Computed values

We ran r2SCAN+D3(BJ) on tetragonal Cs2GeCl5Br (I4mm) (remark: doubtful) and found that its directionally averaged hole effective mass (harmonic mean) is 1.799 m_0.